Calculated properties

Crystal  Space group  Case  Theory  Remark  Result  experiment
Ga2ZnSiO6  P4/mmm, No. 123  at the lattice parameters of ZnIn2SiO6  DFT-PBE  -  electronic density of states near the Fermi level (within about 0.2 eV) 0.442 states/eV per atom  -
indium monoselenide (InSe)  I4/mcm, No. 140  at the lattice parameters of InTe  MACE-MPA-0 (machine-learned potential)  without LO-TO splitting  highest Γ-point phonon frequency 201 1/cm  unstrained InSe (γ (3R), R3m): highest zone-centre phonon 225 cm⁻¹ (single crystal, A1 nonpolar mode, Raman scattering)